Crystal & Space group & Theory & Average volume per atom [A^3/atom] \\
\hline
scheelite-type sodium perrhenate & - & r²SCAN & 13.8 \\
Cu3 Li2 S3 & P-6m2, hexagonal & r²SCAN & 16.3 \\